Task: estimate the PET-OMat-S (machine-learned potential) result for neutral antisite Rh on the Nb sublattice (Rh_Nb) in Nb₃Rh in Pm-3n (rhodium-rich, 32 atoms/cell).
Answer: formation energy -0.4 eV

Task: estimate the MACE-MPA-0 (machine-learned potential) result for a neutral Hf-on-Zr antisite in HfZrO4 in Pmn21 (24-atom cell, from the pure elements).
Answer: formation energy -0.7 eV